Simulation summary

YNbO4 (P2/c) was studied in GGA-PBEsol, where its average electron effective mass equals 1.80 m0.